Computed values

Q: What does vdW-DF give for Pb2ZrO4 (space group I4/mmm)?
A: The calculated band-gap energy is 2.0 eV.